Simulation summary

AcCdIO₆ in P312 | r²SCAN | electron mass (in the ab plane) 0.50 m_e | electron mass (along c) 0.52 m_e
AgSnTeO₆ in C2/c | r²SCAN | electron mass (at 11° from the normal to the bc plane) 1.8 m_e | electron mass (along b) 3.8 m_e | electron mass (at 11° from c) 8.2 m_e
TlCu(SeO4)2 in R-3 | r²SCAN | electron mass (in the ab plane) 4.0 m_e | electron mass (along c) 8.8 m_e
CsAgGa2Br8 in P-3 | r2SCAN+rVV10 | electron mass (in the ab plane) 0.38 m_e | electron mass (along c) 0.40 m_e